First-principles data

Ir(111) (clean surface), N atom (bonded to 2 C and Si; one of 2 alike) of intact adsorbed SiH2(NEt2)2, adsorbate coverage of 0.63 per nm²
functional: r²SCAN on r²SCAN+rVV10 geometries
remark: at best metastable, as a reacted form is lower
Bader charge of N (ground state): -1.56 e
Bader charge of N (with the core hole, counting its charge): -1.36 e
adsorbate's gain of Bader electrons with the core hole (which overstates the charge transfer): 0.46
range of the initial-state N 1s shifts over the like atoms (highest less lowest): 0.25 eV

Sn-substituted 2H-MoS2 (P63/mmc, 4.17% of Mo replaced, N_Sn = 7.7×10²⁰ cm⁻³), bulk layered crystal, periodic neutral dopants, undoped r2SCAN+rVV10 lattice, site symmetry mm2, no SOC
functional: TASK on r²SCAN+rVV10 geometries
remark: not checked against measurements; another form is close in energy, and other methods may prefer it; its carriers are neither clearly free nor bound
energy of the conduction valley at K relative to the valley between Γ and K (undoped host): -0.072 eV
change on doping in the energy of the conduction valley at K relative to the valley between Γ and K: 0.054 eV

gaseous PtOF, name: fluorooxoplatinum
functional: G0W0@ωB97X-D3(BJ)//ωB97X-D3(BJ)
remark: not checked against measurements; a ground state's spin is unsure
binding energy of occupied level 13 (counted from the highest, with levels of like energy grouped): 31.5 eV
binding energy of occupied level 14 (counted from the highest, with levels of like energy grouped): 35.2 eV

SiC (space group No. 186), substitutional Nb on the Si site at the Si-core 30° Shockley partial in the basal plane, 4H polytype, Burgers vector 1/3⟨1-100⟩, line along ⟨11-20⟩, glide plane (0001), core structure: glide set, with its core atoms paired along the line, one defect per 12.3 Å of line
functional: HSE06 on r²SCAN geometries
remark: the same calculation in r2SCAN missed its lab check in Si
binding energy to the dislocation (positive if they attract, Fermi level 0.72 eV above the valence band): 0.75 eV
binding energy to the dislocation (positive if they attract, Fermi level 2.96 eV above the valence band): 1.11 eV

α-Al2O3 (space group R-3c), Hf on Al's site next to Mg on Al's site, in its lowest form at each charge
functional: DD-r²SCAN
remark: the supercell may bias an open shell's anisotropy; not checked against measurements
lowest principal value of the elastic dipole (positive if it expands the crystal) (charge +1, Fermi level at the valence band top): 24.3 eV
middle principal value of the elastic dipole (positive if it expands the crystal) (charge +1, Fermi level at the valence band top): 25.4 eV
highest principal value of the elastic dipole (positive if it expands the crystal) (charge +1, Fermi level at the valence band top): 29.7 eV

diamond (C), Zn_C defect, charge -1, spin 1/2, about C3v symmetry, nucleus: Zn with 4 C at 1.78 to 1.85 Å, part of the defect, 1.85 Å from the atom with the most spin
functional: DD-PBE0 on HSE06 geometries
remark: the isotropic part lacks core polarization
isotropic ⁶⁷Zn hyperfine coupling a: -29.2 MHz
axial ⁶⁷Zn hyperfine coupling b (A∥ = a + 2b): 27.7 MHz

N_i in bcc Mo at the asymmetric Σ75 GB (3 -4 0)/(2 -11 10), 52.2°, stability rank 133 (of 147 sites, from the most stable down) by ML interatomic potential, 0.67 solute atoms per nm² of area
functional: LAK + Landauer transport
remark: the same calculation in r2SCAN missed its lab check on pure metals' clean boundaries
specific resistance added to the clean boundary's: 0.013 fΩ m²
specific resistance: 1.01 fΩ m²
mean electron reflection probability (incident from the (3 -4 0) grain): 53.9 %
mean electron reflection probability (incident from the (2 -11 10) grain): 53.1 %
Landauer conductance per area: 0.5286 ×10¹⁵ S/m²

ZnGaInO4 (space group No. 10), Re_Ga defect, Ga and Zn ordered in rows, charge +1, spin 3/2, about C1 symmetry, nucleus: Zn with 4 O at 1.95 to 1.98 Å, 3.52 Å from the atom with the most spin
functional: PBEsol on HSE06 geometries
remark: the isotropic part lacks core polarization
isotropic ⁶⁷Zn hyperfine coupling a: 15.4 MHz
axial ⁶⁷Zn hyperfine coupling b (A∥ = a + 2b): 0.53 MHz